Pt$_{2}$TiGe$_{3}$ (space group Pm) by HSE06 → formation energy -0.50 eV/atom
Sr2Br3Cl (space group P-4m2) by r2SCAN → density 3.829 g/cm³, mean distance to the nearest neighbour 3.157 Å, lattice constant a 5.169 Å, lattice constant c 7.311 Å, mean distance from Cl to its 4 nearest neighbours 3.139 Å, mean distance from Br to its 4 nearest neighbours 3.174 Å